Computed values

rev-vdW-DF2 predicts that Mg in place of one Ni atom 0.7 Å below the Ni-terminated δ-Ni2Si(100) surface (axes b < a < c, Mg relaxes off the site) has a z(Mg) − z(top atoms of clean surface) of 0.60 angstrom, a shift of Mg from its lattice site of 1.28 angstrom, a nearest Mg–Ni separation of 2.59 angstrom, a nearest Mg–Si separation of 2.60 angstrom, a Bader charge on Mg of 1.29 e and a maximum host-atom displacement Δr<sub>max</sub> of 0.18 angstrom.
rev-vdW-DF2 predicts that substitutional Mg at the Ni site 3.8 Å below the Si-terminated NiSi<sub>2</sub>(111) surface (remark: metastable, as a structure with a displaced host atom lies lower) has a z(Mg) − z(top atoms of clean surface) of -3.57 angstrom, a shift of Mg from its lattice site of 0.24 angstrom, a nearest Mg–Si separation of 2.53 angstrom, a Bader charge on Mg of 1.47 e and a maximum host-atom displacement Δr<sub>max</sub> of 0.56 angstrom.
rev-vdW-DF2 gives one Mg atom filling a monovacancy 3.6 Å beneath the Cu(100) surface a z(Mg) − z(top atoms of clean surface) of -3.50 angstrom, a shift of Mg from its lattice site of 0.05 angstrom, a nearest Mg–Cu separation of 2.58 angstrom, a Bader charge on Mg of 1.50 e and a maximum host-atom displacement Δr<sub>max</sub> of 0.11 angstrom.
rev-vdW-DF2 predicts that substitutional Mg at a lattice site 0.7 Å below the stepped Ir(211) surface has a z(Mg) − z(top atoms of clean surface) of -0.15 angstrom, a shift of Mg from its lattice site of 0.62 angstrom, a nearest Mg–Ir separation of 2.73 angstrom, a Bader charge on Mg of 1.50 e and a maximum host-atom displacement Δr<sub>max</sub> of 0.07 angstrom.